Q: What does r²SCAN give for a Ga atom (bonded to 4 O; 3.86 Å from the defect) at interstitial H (charge -1; as a hydroxyl; nearest metals Ga at 2.4 Å, Ga at 2.5 Å, Zn at 2.5 Å, Zn at 3.2 Å and In at 3.4 Å) in low-density non-crystalline InGaZnO4 (mass density 4.75 g/cm³) (remark: such values missed their lab check; a learned potential made the glass; metals trap two of the electrons, and in HSE06 such forms are almost never as stable as charge +1; includes a lasting rearrangement of the glass)?
A: The quadrupole coupling C_Q of ⁷¹Ga is 26.8 MHz and the field-gradient asymmetry η is 0.79.